- Na$_{8}$Tl$_{2}$ClF$_{7}$Br$_{2}$ (Pm): BLYP (remark: doubtful: it includes the strain energy of another functional's geometry) ΔH$_{mix}$ relative to Na$_{4}$TlCl$_{4}$Br (R$\bar{3}$m) and Na$_{4}$TlF$_{4}$Br (R$\bar{3}$m) 14.22 meV atom⁻¹